DFT results

LAK ΔSCF on r²SCAN geometries run on amorphous InGaZnO4, O atom (neighbours Ga at 1.90 Å (which has 4 O), Ga at 1.90 Å (4 O), Zn at 2.09 Å (4 O), Zn at 2.20 Å (5 O); 2.72 Å from the defect) at an O vacancy (charge +2; the missing O was bonded to 1 Ga and 3 Zn; nearest metals Zn at 2.1 Å, Zn at 2.6 Å, Zn at 2.7 Å, Ga at 2.9 Å and In at 3.5 Å) (remark: not checked against measurements; a learned potential made the glass; without the cell's charged background, about 0.2 eV higher per unit of positive charge) finished: O 1s binding energy relative to the average for oxygen in the defect-free film = 0.30 eV